compound; symmetry; case; method; remark; mean in-plane stress, positive in tension [GPa]
trigonal Sn₂GeTe₃; P-3m1; biaxially strained by -2% in the (0001) plane; MS2; -; -1.505
PrYAl4; F-43m; -1% biaxial strain in the (001) plane; PBE; -; -1.747
rhombohedral Li₂TaNbO₆; R3; (11-20) in-plane biaxial strain of -2.25%, no out-of-plane cell relaxation; PBEsol; -; -7.876
monoclinic Pb₂CGe; Cm; biaxially strained by -2% in the (100) plane; PBEsol; -; -1.793
hexagonal SrHfCu₁₀; P6/mmm; biaxially strained by -1.5% in the (10-10) plane; PBEsol; doubtful; -3.425
rhombohedral In₃GaO₆; R3; (0001) in-plane biaxial strain of +2%, no out-of-plane cell relaxation; PBEsol; -; 8.294
wurtzite MgTe; -; (0001) in-plane biaxial strain of +2.4%, no out-of-plane cell relaxation; LDA; -; 1.915
NiAs-type NiS; -; biaxially strained by +2% in the (0001) plane; LDA; doubtful; 5.344
tetragonal Co₂PtPd; P4mm; biaxially strained by -2.4% in the (110) plane; EAM (force field); -; -5.344
trigonal Sn₅SiGe₆; P3m1; biaxially strained by -3% in the (11-20) plane; MS2; -; -3.900
monoclinic TiNb₂TaO₈; Pm; biaxially strained by +1.2% in the (010) plane; PBE; -; 3.782
4H-BaRuO₃; -; (0001) in-plane biaxial strain of +3%, no out-of-plane cell relaxation; PBEsol; -; 7.776
monoclinic Cs₂Ge₂Br₃I₃; Cm; biaxially strained by -3.6% in the (001) plane; PBEsol; -; -1.854
monoclinic GeSi₂N₄; P2₁/m; (001) in-plane biaxial strain of -3%, no out-of-plane cell relaxation; PBEsol; -; -17.74
tetragonal TaTe₄; P4/mcc; (001) in-plane biaxial strain of -3.6%, no out-of-plane cell relaxation; PBE; -; -4.013
monoclinic SnGeSe₄; P2/m; biaxially strained by -3% in the (100) plane; PBE+D3(BJ); -; -4.075
monoclinic Ge₂Sb₂Te₅; Cm; biaxially strained by +3.6% in the (100) plane; r2SCAN; -; 1.891
tetragonal KCdSb; P4/nmm; biaxially strained by +2% in the (001) plane; PBEsol; -; 0.967
CuSn4; Ccce; +3% biaxial strain in the (010) plane; PBEsol; doubtful: the k-mesh, or the interpolation on it, may be too coarse; 1.842
WMo3Te8; Imm2; -2.4% biaxial strain in the (010) plane, other dimensions held; rVV10; -; -3.858
orthorhombic Ba₃B₂N₄; P2₁2₁2₁; biaxially strained by +1.6% in the (001) plane; PBEsol; -; 1.401
rhombohedral SnZnS₂; R3m; biaxially strained by +2.4% in the (0001) plane; rev-vdW-DF2; doubtful; 2.393
trigonal W₃MoS₄Te₄; P3m1; biaxially strained by -2% in the (0001) plane; rev-vdW-DF2; -; -4.649
tetragonal Hf₃Nb₂O₁₀; I4/mmm; biaxially strained by +2.4% in the (001) plane; PBEsol; -; 13.85
monoclinic HfWO₅; C2; biaxially strained by +3.6% in the (100) plane; PBEsol; -; 8.501
tetragonal Ba₂ZrSnO₆; P4/mmm; biaxially strained by +2.4% in the (001) plane; PBE; -; 6.357
orthorhombic perovskite SrZrO₃; Pnma; (001) in-plane biaxial strain of +2.25%, no out-of-plane cell relaxation; PBEsol; -; 7.435
Ba2SrHfTi2O9; Cmmm; +2% biaxial strain in the (001) plane, other dimensions held; r2SCAN; -; 7.664
orthorhombic ZnGeN₂; -; biaxially strained by -1.5% in the (001) plane; PBEsol; doubtful; -6.246
Cd2Zn2Se3Te; Cm; -4.5% biaxial strain in the (001) plane; r2SCAN; -; -3.576
rhombohedral Ge₅SiN₈; R-3m; biaxially strained by +2.25% in the (11-20) plane; PBE; -; 11.49
tetragonal GeSiO₄; I-4; biaxially strained by +2.4% in the (110) plane; rigid-ion Morse (force field); doubtful; 2.420